We ran DFT-PBE on Mg3HgS3Se (space group P3m1, trigonal) and found that its elastic constant C13 is 33.90 GPa, its elastic constant C33 is 85.54 GPa and its elastic constant C44 is 14.83 GPa.